Calculated properties

Formula	Symmetry	Case	Theory	Remark	Conduction-band effective mass [m0]	lab value
ordered Sc0.5In0.25Al0.25N	P2/m, monoclinic	-	r²SCAN	-	0.52	-
Pb3ZrTi2O9	Pmm2, orthorhombic	-	GLLB-SC	doubtful	1.56	-
Na2GeS3	Cmc2_1, orthorhombic	using the Ag2GeS3 cell parameters	rSCAN	doubtful	0.47	-
LiBeAs	P4/nmm, tetragonal	-1% uniaxial deformation along [100]	LDA	-	0.30	-
SrMg2Sb2	P-3m1	-	PBEsol	-	0.30	-
SiO2	P6_222, hexagonal	[1-100], [11-20] shear strain component = +0.75%	PBEsol	-	0.53	SiO2 (amorphous): electron mass 0.5 m_e (film, tunnelling effective mass, thermally grown thin oxide, Fowler-Nordheim tunnelling)
ScInO3	R32	-	PBE	-	0.35	-
Zn6SSe2Te3	P3m1, trigonal	-	PBEsol	-	0.09	-
WMoS3Se	Cm	+3% biaxial strain in the (100) plane	PBE+D3(BJ)	doubtful: the gap is so narrow that the bands may be inverted	0.50	-
KLaHf2O6	Amm2	-	PBE	doubtful	0.78	-
ordered Ge2PBr0.5Cl0.5	-	sheet, +3% in-plane uniaxial strain perpendicular to the shortest lattice vector	PBEsol	-	0.52	-
ordered LiCd0.5Zn0.5P	R3m, rhombohedral	-1.5% uniaxial deformation along [1-100]	PBE	-	0.10	-
HfSnO4	Pnc2	-	PBEsol	-	0.42	-
Pb3CdSe4	C2/m, monoclinic	(100) in-plane biaxial strain of +3%, no out-of-plane cell relaxation	PBEsol	-	0.19	-
TaNb2VO10	Pm, monoclinic	under 6 GPa pressure	r²SCAN	doubtful	1.36	-
ordered MoS0.75Se0.75Te0.5	Pm, monoclinic	-	PBE+D3(BJ)	doubtful	0.53	-